First-principles data

AlH(CH3) adsorbed on Al-terminated Al3Ti(110) precovered with 10.0 Cl per nm², 1.4 nm² cell | RPBE//rev-vdW-DF2 (remark: the same calculation in rev-vdW-DF2 missed its lab check on clean surfaces; the surface itself rearranges; the layer rearranges into a lower form than its reference; an adsorbed state may be short-lived; may include a further rebuilding of the surface) | formation energy with respect to solid Al and gas-phase CH4 0.54 eV
IrH(CO)4 adsorbed on Ir(111) precovered with 5.8 NH per nm², 1.03 nm² cell | rev-vdW-DF2 (remark: the layer rearranges into a higher form than its reference, and a lower one may exist; an adsorbed state may be short-lived) | nearest-neighbor distance from adsorbate Ir to surface Ir 2.67 Å | d_min(C–Ir), adsorbate C to surface Ir 1.86 Å | d_min(H–Ir), adsorbate H to surface Ir 1.69 Å | longest Ir-C bond length in the adsorbate 2.46 Å | longest C-O bond length in the adsorbate 1.20 Å | r(Ir–H) within the adsorbate 1.89 Å
a-GaZnO (Ga:Zn = 2:1), O atom (bonded to 3 Ga; 3.53 Å from the defect) at an O vacancy holding one H (charge +1; as H on metal; the missing O was bonded to 3 Ga; nearest metals Ga at 1.6 Å, Ga at 2.2 Å, Ga at 2.7 Å, Zn at 3.2 Å and Ga at 3.5 Å) | DFT-r2SCAN (remark: such values missed their lab check; a learned potential made the glass) | ¹⁷O C_Q 3.99 MHz | electric-field-gradient (EFG) asymmetry η 0.68
ZnGaInO4 (P2/m, no. 10), N–Li complex (N_O–Li_Zn), ordered cations, at the O site with nearest neighbours 2 Ga + 2 Zn (d_avg = 2.03 Å), spin moment 1 μB in the +1 charge state and 0 μB in the 0 charge state | DFT-HSE06 (remark: one charge is never the lowest (negative U); such barriers missed their lab check, and real ones can be far lower) | classical barrier for electron capture at charge state +1 (configuration-coordinate diagram) 0.00 eV | Marcus barrier height for electron trapping at the defect with charge +1 0.00 eV | non-radiative hole-capture barrier by Marcus theory, starting from charge state 0 0.01 eV
amorphous SiO_x (x = 1.5) in a supercell of composition Si44O66, reaction Si-Si + HCl → Si-Cl + H-Si of one molecule with one Si-Si bond, one bond selected for low TS energy, r = 2.38 Å, CN(attacked Si) = 3 O + 1 Si, CN(leaving Si) = 2 O + 2 Si, angles to the bond at the leaving atom 108°, 108° and 115° | r²SCAN+rVV10 (remark: not checked against measurements; the glass is a bond-switching model) | pre-reactive complex energy relative to the separated reactants (free molecule and empty glass) -0.42 eV
clean W(110), O atom (in C5H13O2Si; bonded to C and Si, and to W of the surface; one of 2 alike) of reacted Si(nPr)(OMe)3 (split into C5H13O2Si (on W) and CH3O (on W)), areal coverage of 0.67 per square nanometer | PBEsol ΔSCF on r²SCAN+rVV10 geometries (remark: not checked against measurements; other products may be lower) | core-level O 1s binding-energy shift (relative to O bonded to C and Si in gaseous Si(nPr)(OMe)3, after adding the adsorbate-free surface's work function) -0.41 eV
beta-Ga2O3 (C2/m), B on Ga's site, tetrahedral Ga site, neutral, B relaxed off the site | r²SCAN + T-matrix (remark: not checked against measurements) | frequency of the lowest phonon-scattering resonance, sharp or broad, determined from scattering phase shifts 5.8 THz
α-cristobalite SiO2(101) surface with 4.9 single silanol groups per nm², band of the O-H stretch of weakly hydrogen-bonded OH bonded to Si (the higher in wavenumber of 2 such; 2 modes per cell) at the reacting site before the step O-H* + Ru(EtCp)(dmpd) → O-Ru(EtCp)* + Hdmpd (dmpd = 2,4-dimethylpentadienyl), 1.6 nm² supercell | rev-vdW-DF2 (remark: such values missed their lab check in r2SCAN+rVV10) | intensity-weighted average harmonic wavenumber 3622 1/cm